Crystal, System, Functional, Remark, EFS − EIS [eV]
a C dangling bond (backed by three Si) near the interface of SiO2 on the polar faces of 4H-SiC, "0.8 Å into the 4H-SiC from interface 2, the C face, (000-1), of 4H-SiC against SiO2, total charge 0, reaction: C• + H2 → C-H + H", LC-ωPBE, "one path at one site in one model; the H2 is bound to the site; the released atom ends up bonded, not free; the same calculation in HSE06 missed its lab check", -1.13
SiO2 on Si0.75Ge0.25(001) pseudomorphic to Si, "Si dangling bond (backed by two Si and one Ge, a model of the Pb1 centre) near the interface, 1.0 Å into the Si0.75Ge0.25 from interface 1, total charge -1, reaction: Si-H + H in a bond of the channel → bare Si + H2", HSE06, one path at one site in one model; the bonds that change differ from those named; the reactants have a lower arrangement; the products have a lower arrangement; this method missed its lab check, 0.17
trivalent Si center back-bonded to two Si atoms and one O atom near the interface of Si(001)/SiO2/HfO2, "0.5 Å into the Si from interface 4, the lower (001) face of Si against SiO2, total charge 0, reaction: Si-H + H2O → Si-OH + H2", r²SCAN, one path at one site in one model; the products have a lower arrangement; not checked against measurements, 1.00
oxygen vacancy near the a-SiO2/a-InGaZnO4 interface (model 2), "0.5 Å into the amorphous InGaZnO4 from interface 2, total charge 0, reaction: among the atoms of the O vacancy + H2, a step that breaks In-Si, Zn-O and H-H and forms In-O, In-O, In-O, In-H, Zn-O, Zn-O and Si-H", HISS, one path at one site in one model; not checked against measurements, -0.97